First-principles data

With DFT-r2SCAN, we obtain for the (001) surface of SmPd2Ge2 [I4/mmm] (ending in half a plane of Sm over Ge) a mean in-plane tensile surface stress of 0.9 N/m.

With DFT-r2SCAN, we obtain for monoclinic Cu2GeS3(010) (terminated by CuGeS2 over Cu2S2) a mean in-plane tensile surface stress of 0.7 N/m.

With DFT-r2SCAN, we obtain for the (100) surface of SrIn4 [C2/m] (ending in SrIn over In) a mean in-plane tensile surface stress of 0.4 N/m.

Calculations on LaSbTe(001) [P4/nmm, No. 129] (terminated by Te over La) with r2SCAN+rVV10 yield a mean in-plane tensile surface stress of 1.8 N/m.

With DFT-r2SCAN, we obtain for LiBeAs(100) [P4/nmm, No. 129] (terminated by LiBeAs over LiBeAs) a mean in-plane tensile surface stress of 0.3 N/m.

Calculations on YPtGe(100) [Pnma, No. 62] (terminated by a half layer of Y over Ge) with DFT-r2SCAN yield a mean in-plane tensile surface stress of 1.2 N/m.

Calculations on the (105) surface of YBi2Cu2O4Se2 [I4/mmm] (ending in O over Cu, O and Se) with DFT-r2SCAN yield a mean in-plane tensile surface stress of 0.3 N/m.

Calculations on Hf5TiN6(001) [C2/m, No. 12] (terminated by a half layer of Hf2Ti over 3 N) with DFT-r2SCAN yield a mean in-plane tensile surface stress of 0.5 N/m.

Calculations on c-TiS2(111) (terminated by a half layer of Ti over 4 S) with DFT-r2SCAN yield a mean in-plane tensile surface stress of -0.6 N/m.

Calculations on Sc6Ga2CO(101) [P4/mmm, No. 123] (terminated by a half layer of Sc2O over ScGa) with DFT-r2SCAN yield a mean in-plane tensile surface stress of 0.8 N/m.

With DFT-r2SCAN, we obtain for Sr4MgZn(101) [P4/mmm, No. 123] (terminated by Sr over Sr and MgZn) a mean in-plane tensile surface stress of 0.1 N/m.

Calculations on the (111) surface of simple cubic Bi [Pm-3m] (ending in Bi over Bi) with r2SCAN+rVV10 yield a mean in-plane tensile surface stress of 1.6 N/m.